First-principles data

According to PBEsol, Ca2AuMg in P4/mmm has a bulk modulus of 39 GPa. At the r2SCAN+rVV10 level, the iron copper sulfide FeCu₄S₄ in I-42m (external pressure of 1.5 GPa) shows a net magnetic moment of 0.44 μB/atom. At the PBEsol level, MoNi4 in I4/m (-3% biaxial strain in the (001) plane) shows a density of states within about 0.2 eV of the Fermi level of 1.096 states/eV per atom, an energy relative to the unstrained cell of 20.67 meV/atom and a mean in-plane stress, positive in tension of -10.19 GPa. According to LDA, Ba₃Sr₃As₄P₂ in P-62m (remark: doubtful: it includes the strain energy of another functional's geometry) has a formation energy of -1.16 eV/atom. According to r2SCAN, Sc2ZrN3 in Immm (-1% uniaxial strain along [010]) has a longest distance from N to its first shell of neighbours of 2.278 Å and a mean transverse strain of 0.197 %. At the r2SCAN level, AgCuAsO₄ in I-4 (+1.5% shear, axes [100] and [001]) shows a net magnetic moment of 0.14 μB/atom. At the PBEsol level, the hafnium titanium nitride HfTiN₂ in P-3m1 shows a formation energy of -1.79 eV/atom. According to HISS, the Ca-Sc-Li-Ga compound CaScLi₂Ga₂ in P-3m1 has a bulk modulus of 42 GPa.